Computed values

## cubic boron arsenide, fluorine-for-arsenic substitution, neutral charge state, relaxed off-site F configuration
DFT (r2SCAN) results
on-site force constant of F along the softest direction: 2.9 eV/Å²
intermediate principal on-site spring constant k_mid of fluorine: 2.9 eV/Å²
on-site force constant of F along the stiffest direction: 24.1 eV/Å²